According to r²SCAN+rVV10 on rev-vdW-DF2 geometries, an ordered monolayer of the thiol C8H18S (R-SH → RS* + ½ H2, R = octyl) on adsorbate-free Cu(100) surface (3.94 molecules per nm², 1 per cell) (remark: not checked against measurements; without the metal adatoms that real thiolates bind) has an energy of reaction per attached molecule starting from the unfunctionalised substrate and the gas (negative if downhill) of -2.35 eV.
At the B2GP-PLYP-D3(BJ)//ωB97X-D3(BJ) level, the gas-phase dissociation CF3CH2I → CH2ICF2 + F (parent molecule: 1,1,1-trifluoro-2-iodoethane) (remark: not checked against measurements) shows a bond dissociation energy (BDE) at 0 K of 5.09 eV.
According to transition-state theory on rev-vdW-DF2//r²SCAN+rVV10, the reaction O-H* + MoCl5 → O-MoCl4* + HCl at a full inhibitor layer of phenylphosphonic acid (bound by PhPO3H2 + OH* → PC6H6O3* + H2O; 3.4 per nm²) on amorphous SiO2 surface bearing 4.1 OH groups per nm² (1.45 nm² cell, gas at 10 Pa) (remark: not checked against measurements; from a constrained structure, not a true saddle; one patch of a glass that a learned potential made; the slab has a lower form; with estimated vibrations) has a log10[k(400 °C)/s⁻¹] for the adsorbed precursor state reacting of -20.7.
According to r²SCAN+rVV10, a free-standing (111) film of 5 cation layers cut from cubic P-43m ZrO2 (at +3% biaxial strain, bare, held to its symmetry) (remark: not checked against measurements; keeps its phase only while its symmetry is held) has a mean d(M–O_2c) at the P⁻ surface of 2.13 angstrom, an average Bader charge of 2-fold cation-coordinated oxygen at the negatively polarized surface of -1.33 e, a mean d(M–O_3c) at the P⁻ surface of 2.28 angstrom, an average Bader charge of 3-fold cation-coordinated oxygen at the negatively polarized surface of -1.37 e, a mean d(M–O_4c) at the P⁻ surface of 2.23 angstrom and an average Bader charge of 4-fold cation-coordinated oxygen at the negatively polarized surface of -1.34 e.
At the scalar-relativistic LDA level, a two-atom system of uncharged Zr and Ta in free space (lowest electronic state found, relative to the separate atoms) (remark: not checked against measurements; lacks spin-orbit coupling, which matters here) shows an interaction energy at a separation of 1.8 Å of -2.573 eV and an interaction energy at a separation of 2 Å of -5.041 eV.
At the HSE06-D3(BJ)//r²SCAN+rVV10 level, the reaction O-H* + InMe3 → O-InMe2* + CH4 (first ligand exchange) on OH-functionalized Si(100)-(2×1) with one OH/H pair on each dimer, identically oriented throughout the row (1.18 nm² cell) (remark: its k-points omit Γ, so the gap may be too wide) shows an E_LUMO − E_vac of the slab after reaction, with any gaseous byproduct removed of -3.02 eV.
According to ωB97M-V/SMD//B3LYP-D4 with no outer waters, the aqueous conversion of [Hg(CH3N5)(OH)(H2O)2]⁺ (distorted seesaw, singlet, ligand bound by 1 ring N, protonated at ring N) to [Hg(CH3N5)(OH)(H2O)]⁺ (T-shaped, singlet, ligand bound by 1 ring N, protonated at ring N) (balanced by liquid water; ligand, in any protonation state: 5-aminotetrazolate) (remark: not checked against measurements) has a change in standard Gibbs free energy at 25 °C of -5.4 kJ/mol.
At the ωB97M-V//ωB97X-D3(BJ) level, gaseous In(CH2)(CH3)2 shows a GS spin multiplicity of 2.
According to transition-state theory with Eckart tunneling on r²SCAN-D4//ωB97X-D3(BJ), the formation of Mo(SiH3O)(OH)Br2 from MoO2Br2 and SiH4 via gas-phase addition (remark: not checked against measurements; needs a change of spin, so may be far slower; may be far slower at low pressure; a path in another spin may be far faster) has a log10 of the HPL rate coefficient (cm³ molecule⁻¹ s⁻¹) on the singlet PES at 100 °C of -34.8, a log10 of the HPL rate coefficient (cm³ molecule⁻¹ s⁻¹) on the singlet PES at 200 °C of -30.4, a log10 of the HPL rate coefficient (cm³ molecule⁻¹ s⁻¹) on the singlet PES at 300 °C of -27.5 and a log10 of the HPL rate coefficient (cm³ molecule⁻¹ s⁻¹) on the singlet PES at 400 °C of -25.4.
According to PBEsol with a finer k-mesh on r²SCAN+rVV10 geometries, a zero-bias MIM junction of FE Hf0.5Zr0.5O2(001) (Pca2_1) with Mo(110) on both sides (8 cation planes thick, ordered alloy, bcc Mo strained to fit the film, abrupt single-domain model, polarization counted from cubic fluorite, with Al in place of all the outermost cations and 1/2 O removed for each outermost cation at its top interface, at the bottom electrode) (remark: the same calculation in r2SCAN+rVV10 missed its lab check; includes any change in the interface's bonding) has a change in electron barrier height on polarisation reversal (pointing away from the electrode minus towards it) of 0.10 eV.
At the r2SCAN level, an O atom (bonded to 2 In and 1 Ga; to 3 In and 1 Ga without the defect; 3.33 Å from the defect) at interstitial H (charge +1; as a hydroxyl; nearest metals Zn at 2.2 Å, Zn at 2.3 Å, In at 2.7 Å, In at 2.7 Å and In at 2.8 Å) in amorphous indium gallium zinc oxide with an atomic ratio of In:Ga:Zn = 4:1:1 (remark: not checked against measurements; a learned potential made the glass; includes a lasting rearrangement of the glass; without the cell's charged background, about 0.2 eV higher per unit of positive charge; with the core hole its sign may differ) shows an initial-state O 1s core-level binding energy shift relative to the O average in the defect-free film of 0.18 eV and a defect-induced initial-state shift in the O 1s binding energy of the same atom of 0.20 eV.
According to rev-vdW-DF2, CH3C(C)CH/Mo(110) (remark: this method missed its lab check) has a formation energy relative to CH4(g) and H2(g) of 2.47 eV.
At the ωB97X-D3(BJ) level, gaseous Pt(C2H4)(CO)2⁻ (doublet, anion of: dicarbonyl(ethylene)platinum) shows a Hirshfeld charge on Pt of 0.04 e, a Hirshfeld charge on the C2H4 ligand of -0.38 e, a q_Hirshfeld per CO ligand of -0.33 e, a net Hirshfeld spin population at the Pt site of 0.25, a Hirshfeld spin population on the ethylene ligand of 0.08 and a sum of the C and O Hirshfeld spin populations in each carbonyl ligand of 0.34.
According to RPBE, the Li vacancy on Li-terminated L12 Al3Li(100) (top atoms shifted to the lowest form found in the cut's own cell) (remark: the same calculation in r2SCAN missed its lab check on pure metals' adatoms; its lowest form is Al vacancy plus Al on Li's site; this form of the face wouldn't be stable in equilibrium) has a migration activation energy of 0.51 eV, a total activation energy of diffusion (E_form + E_mig), stoichiometric crystal at 300 °C of 0.72 eV and a saddle-point energy relative to the unreconstructed defect of 0.11 eV.
According to RPBE, O_i in rock-salt ZrN [#225] (in the lowest form on its migration path) (remark: not checked against measurements) has an Ω_rel of 11.8 Å^3.
According to PBEsol on HSE06 geometries, H_i in zircon-type HfSiO4 (charge 0, spin 1/2, about C2 symmetry, nucleus: Hf with 8 O at 2.11 to 2.29 Å, 2.87 Å from the atom with the most spin, mean of 2 alike) (remark: this charge is never the stable one; the isotropic part lacks core polarization) has a ¹⁷⁷Hf Fermi contact hyperfine interaction of -2.54 MHz and a dipolar ¹⁷⁷Hf hyperfine coupling constant T (A∥ = a_iso + 2T) of -0.06 MHz.